Computed values

[r2SCAN] CsVO₂(SeO₃) (space group P2₁) (remark: signs depend on the cell's orientation): 63 component of the linear electro-optic tensor r = -1.94 pm/V, 52 component of the linear electro-optic tensor r = -1.37 pm/V
[r2SCAN and r2SCAN+rVV10] MgGaAlTe₂Se₂ (space group P1) (remark: signs depend on the cell's orientation): 62 component of the linear electro-optic tensor r = 0.37 pm/V, 12 component of the linear electro-optic tensor r = 0.25 pm/V, 51 component of the linear electro-optic tensor r = -0.25 pm/V, 31 component of the linear electro-optic tensor r = 0.23 pm/V, 53 component of the linear electro-optic tensor r = -0.11 pm/V, 61 component of the linear electro-optic tensor r = -0.09 pm/V
[r2SCAN] LaTaN₃ (space group Cm) (remark: signs depend on the cell's orientation): 13 component of the linear electro-optic tensor r = 0.98 pm/V, 42 component of the linear electro-optic tensor r = -0.20 pm/V, 23 component of the linear electro-optic tensor r = 0.01 pm/V, 33 component of the linear electro-optic tensor r = 0.00 pm/V
[r2SCAN] CsAs₄F₁₃ (space group I-4) (remark: signs depend on the cell's orientation): 63 component of the linear electro-optic tensor r = -12.8 pm/V, 13 component of the linear electro-optic tensor r = -12.4 pm/V, 51 component of the linear electro-optic tensor r = -7.03 pm/V, 41 component of the linear electro-optic tensor r = -1.69 pm/V
[r2SCAN and r2SCAN+rVV10] Al₃AsTe₃ (space group Cm) (remark: signs depend on the cell's orientation): 11 component of the linear electro-optic tensor r = -1.10 pm/V, 33 component of the linear electro-optic tensor r = 0.50 pm/V, 51 component of the linear electro-optic tensor r = -0.42 pm/V, 13 component of the linear electro-optic tensor r = -0.31 pm/V
[r2SCAN] Ca₄P₆N₁₂S (space group I-43m) (remark: signs depend on the cell's orientation): 41 component of the linear electro-optic tensor r = 0.86 pm/V
[r2SCAN] BaCa3Si10O6N12 (space group P1) (remark: signs depend on the cell's orientation): 31 component of the linear electro-optic tensor r = 0.82 pm/V, 53 component of the linear electro-optic tensor r = 0.62 pm/V, 52 component of the linear electro-optic tensor r = 0.50 pm/V, 51 component of the linear electro-optic tensor r = -0.48 pm/V, 33 component of the linear electro-optic tensor r = -0.39 pm/V, 63 component of the linear electro-optic tensor r = 0.36 pm/V
[r2SCAN] lithium triniobate (space group Cm) (remark: signs depend on the cell's orientation): 53 component of the linear electro-optic tensor r = -2.39 pm/V, 23 component of the linear electro-optic tensor r = 2.19 pm/V, 31 component of the linear electro-optic tensor r = -1.67 pm/V, 13 component of the linear electro-optic tensor r = -0.36 pm/V
[r2SCAN and r2SCAN+rVV10] tin monoxide (space group Pmn2₁) (remark: signs depend on the cell's orientation): 23 component of the linear electro-optic tensor r = 2.48 pm/V, 42 component of the linear electro-optic tensor r = 1.66 pm/V, 33 component of the linear electro-optic tensor r = 0.83 pm/V, 51 component of the linear electro-optic tensor r = 0.82 pm/V, 13 component of the linear electro-optic tensor r = -0.48 pm/V
[r2SCAN and r2SCAN+rVV10] Cd8Te7Se (space group F-43m) (remark: signs depend on the cell's orientation): 41 component of the linear electro-optic tensor r = 5.38 pm/V
[r2SCAN and r2SCAN+rVV10] Ag₂CdSiTe₂Se₂ (space group C2) (remark: signs depend on the cell's orientation): 43 component of the linear electro-optic tensor r = 5.28 pm/V, 32 component of the linear electro-optic tensor r = 5.03 pm/V, 22 component of the linear electro-optic tensor r = 3.52 pm/V, 41 component of the linear electro-optic tensor r = 3.17 pm/V, 52 component of the linear electro-optic tensor r = 3.01 pm/V, 63 component of the linear electro-optic tensor r = 2.57 pm/V
[r2SCAN] monoclinic Cu₂SiS₃ (space group Cc) (remark: signs depend on the cell's orientation): 33 component of the linear electro-optic tensor r = 5.40 pm/V, 11 component of the linear electro-optic tensor r = 3.95 pm/V, 31 component of the linear electro-optic tensor r = -2.74 pm/V, 42 component of the linear electro-optic tensor r = 2.48 pm/V, 23 component of the linear electro-optic tensor r = 1.99 pm/V, 51 component of the linear electro-optic tensor r = 1.40 pm/V
[r2SCAN and r2SCAN+rVV10] ZnIn₂Se₃S (space group P1) (remark: signs depend on the cell's orientation): 51 component of the linear electro-optic tensor r = 0.21 pm/V, 11 component of the linear electro-optic tensor r = 0.21 pm/V, 12 component of the linear electro-optic tensor r = 0.18 pm/V, 42 component of the linear electro-optic tensor r = -0.17 pm/V, 61 component of the linear electro-optic tensor r = 0.17 pm/V, 32 component of the linear electro-optic tensor r = -0.15 pm/V
[r2SCAN] ZnAl₂SeS₃ (space group P1) (remark: signs depend on the cell's orientation): 31 component of the linear electro-optic tensor r = 0.20 pm/V, 42 component of the linear electro-optic tensor r = 0.15 pm/V, 13 component of the linear electro-optic tensor r = -0.13 pm/V, 43 component of the linear electro-optic tensor r = 0.12 pm/V, 33 component of the linear electro-optic tensor r = 0.11 pm/V, 23 component of the linear electro-optic tensor r = 0.08 pm/V
[r2SCAN] MgHgZn2S4 (space group I-42m) (remark: signs depend on the cell's orientation): 63 component of the linear electro-optic tensor r = -4.05 pm/V, 41 component of the linear electro-optic tensor r = -3.79 pm/V
[r2SCAN and r2SCAN+rVV10] ordered MgTe₀.₅Se₀.₅ (space group Cm) (remark: signs depend on the cell's orientation): 62 component of the linear electro-optic tensor r = 0.26 pm/V, 51 component of the linear electro-optic tensor r = -0.26 pm/V, 33 component of the linear electro-optic tensor r = -0.19 pm/V, 13 component of the linear electro-optic tensor r = -0.18 pm/V
[r2SCAN] Cu3TaTeSe2S (space group Cm) (remark: signs depend on the cell's orientation): 13 component of the linear electro-optic tensor r = 0.89 pm/V, 51 component of the linear electro-optic tensor r = 0.89 pm/V, 21 component of the linear electro-optic tensor r = -0.80 pm/V, 23 component of the linear electro-optic tensor r = -0.74 pm/V, 42 component of the linear electro-optic tensor r = -0.61 pm/V, 62 component of the linear electro-optic tensor r = -0.56 pm/V
[r2SCAN] CNAS (Ca₃Al₃NbSi₂O₁₄) (remark: signs depend on the cell's orientation): 11 component of the linear electro-optic tensor r = 0.76 pm/V, 41 component of the linear electro-optic tensor r = -0.23 pm/V
[r2SCAN and r2SCAN+rVV10] ZnInGaTe2Se2 (space group P1) (remark: signs depend on the cell's orientation): 52 component of the linear electro-optic tensor r = -4.66 pm/V, 41 component of the linear electro-optic tensor r = -4.61 pm/V, 63 component of the linear electro-optic tensor r = -4.28 pm/V, 43 component of the linear electro-optic tensor r = -1.03 pm/V, 22 component of the linear electro-optic tensor r = -0.79 pm/V, 32 component of the linear electro-optic tensor r = -0.69 pm/V
[r2SCAN] Sr₂CaWN₄ (space group Pmn2₁) (remark: signs depend on the cell's orientation): 33 component of the linear electro-optic tensor r = 3.64 pm/V, 13 component of the linear electro-optic tensor r = -1.84 pm/V, 23 component of the linear electro-optic tensor r = -1.84 pm/V, 51 component of the linear electro-optic tensor r = -1.28 pm/V, 42 component of the linear electro-optic tensor r = -0.99 pm/V
[r2SCAN] Ga₅P₃Te₂S (space group Pmm2) (remark: signs depend on the cell's orientation): 51 component of the linear electro-optic tensor r = 2.76 pm/V, 23 component of the linear electro-optic tensor r = -2.65 pm/V, 42 component of the linear electro-optic tensor r = -2.53 pm/V, 13 component of the linear electro-optic tensor r = 2.40 pm/V, 33 component of the linear electro-optic tensor r = 0.60 pm/V
[r2SCAN] CuPN₂ (space group I-42d) (remark: signs depend on the cell's orientation): 41 component of the linear electro-optic tensor r = -1.41 pm/V, 63 component of the linear electro-optic tensor r = -1.16 pm/V
[r2SCAN] orthorhombic Bi₂MoO₆ (remark: signs depend on the cell's orientation): 13 component of the linear electro-optic tensor r = 8.36 pm/V, 51 component of the linear electro-optic tensor r = 7.93 pm/V, 33 component of the linear electro-optic tensor r = 7.25 pm/V, 42 component of the linear electro-optic tensor r = 6.09 pm/V, 23 component of the linear electro-optic tensor r = 4.41 pm/V
[r2SCAN and r2SCAN+rVV10] arsenic trioxide (space group P2₁) (remark: signs depend on the cell's orientation): 22 component of the linear electro-optic tensor r = 0.97 pm/V, 12 component of the linear electro-optic tensor r = -0.54 pm/V, 32 component of the linear electro-optic tensor r = -0.53 pm/V, 61 component of the linear electro-optic tensor r = -0.27 pm/V, 52 component of the linear electro-optic tensor r = -0.21 pm/V, 63 component of the linear electro-optic tensor r = -0.04 pm/V